DFT results

## CuGa5Te8 in C2
r²SCAN+rVV10 results
E(VB) − E(VB−1): 0.02 eV